| Compound | Symmetry | System | observed | Theory | Remark | Calculated band gap [eV] |
|---|---|---|---|---|---|---|
| WZrC2 | P-6, no. 174 | on the lattice of WTiC2 | - | optB86b-vdW | - | 0.0 |
| AsTe3 | P4/mmm, no. 123 | - | - | N12-SX | - | 0.0 |
| Sr2Cu3Ge | R-3m, no. 166 | on the lattice of Sr2Pd3Ge | - | HSE06 | - | 0.0 |
| Nb4C2PS | P-6m2 | - | - | optB88-vdW | - | 0.0 |
| Ni3Si | Pm-3m, no. 221 | +2% uniaxial strain along [110] | unstrained Ni3Si (Pm-3m): band gap 0 eV (metallic, no gap) | AM05 | - | 0.0 |
| NaNb3O8 | C2/c | - | - | HSE06 | - | 4.4 |
| SrFe2O6 | P-31m, no. 162 | - | - | PBEsol+U+SOC | not the ground state | 1.3 |
| MgFePt2 | P4/mmm, no. 123 | -0.5% biaxial strain in the (001) plane | - | rVV10 | - | 0.0 |